Simulation summary

Ag0.733Cu0.267AlO2 (space group R-3m), random alloy / HSE06 / calculated energy gap 2.87 eV
CoPt4 (space group I4/mmm), (101) surface, ending in half a plane of Co over Pt / r²SCAN / directionally averaged tensile surface stress 3.2 N/m